Crystal, System, Theory, Remark, Mean cation Bader charge in cation plane 1 [e], Mean cation Bader charge in cation plane 2 [e], Mean cation Bader charge in cation plane 3 [e], Mean cation Bader charge in cation plane 4 [e], Mean cation Bader charge in cation plane 5 [e], Mean cation Bader charge in cation plane 6 [e]
a shorted capacitor of polar (Pca21) HfO2 (001) between W(110) electrodes, "6 cation planes thick, bcc W strained to fit the film, abrupt single-domain model, polarization counted from cubic fluorite, planes counted from the interface that the polarization points away from", r²SCAN+rVV10, not checked against measurements, 2.44, 2.65, 2.66, 2.66, 2.65, 2.28
FE Hf0.5Zr0.5O2(111) (Pca2_1) between (111)-oriented molybdenum plates with no voltage across them, "6 cation planes thick, ordered alloy, bcc Mo strained to fit the film, abrupt single-domain model, polarization counted from cubic fluorite, planes counted from the interface that the polarization points away from", r²SCAN+rVV10, not checked against measurements; the electrode is strained by up to 7.2%, 2.52, 2.67, 2.67, 2.67, 2.67, 2.46
short-circuited Ru(0001)/Pca2_1-Hf0.5Zr0.5O2(111)/Ru(0001) heterostructure, "6 cation planes thick, ordered alloy, hcp Ru strained to fit the film, abrupt single-domain model, polarization counted from cubic fluorite, planes counted from the interface that the polarization points away from", r²SCAN+rVV10, not checked against measurements, 2.57, 2.67, 2.67, 2.67, 2.67, 2.52
wurtzite Al0.67Sc0.33N(0001) film sandwiched between Ti-terminated TiN(111) electrodes under short-circuit conditions, "8 cation planes thick, ordered alloy with zigzag chains of the rarer cation, at +2% biaxial strain, rock-salt TiN strained to fit the film, abrupt single-domain model, planes counted from the interface that the polarization points away from", r²SCAN+rVV10, not checked against measurements, 2.13, 2.23, 2.23, 2.23, 2.23, 2.23